Within DFT-r2SCAN, Ag_Pd in Ca2PtPd in P4/mmm, #123 (sublattice concentration 1/8) is found to have a density of states within about 0.4 eV of the Fermi level of 0.258 states/eV per atom.
Within DFT-HSE06, a neutral Kr interstitial in CsPdO6I in P312 (27-atom cell, from the pure elements) (remark: doubtful: it includes the strain energy of another functional's geometry) is found to have a formation energy of 1.2 eV.
Within DFT-HSE06, Ge6Sn3SiC6 in Pm, #6 (remark: doubtful: it includes the strain energy of another functional's geometry) is found to have an energy of mixing from Ge3Si2C3 and Ge3Sn2C3 in the Fmm2 structure of 10.53 meV/atom.
Within DFT-r2SCAN, Bi_Ti in r-TiAl2 (sublattice concentration 1/8) is found to have a substitution energy of 3.9 eV.
In experiments on NiSb2 (ε, Pnnm), the formation enthalpy is -74.1 kJ/mol. Within DFT-HSE06, NiSb2 in Pa-3, #205 (remark: doubtful: it includes the strain energy of another functional's geometry) is found to have a formation energy of -0.2 eV/atom.
Within SG4, LaYGe3 in C2/c, #15 is found to have a density of states within about 0.4 eV of the Fermi level of 0.525 states/eV per atom.
The (001) surface of Rb2GeBr2I2 in I4/mmm (9.1 Å film) was studied in DFT-PBEsol, where its ionization energy equals 4.6 eV.
The (110) surface of K2Pd2CoS4 in Fmmm (7.9 Å film) was studied in DFT-r2SCAN, where its spin polarisation near the Fermi level equals -75.31 % and its largest spin moment on one atom equals 1.789 μB.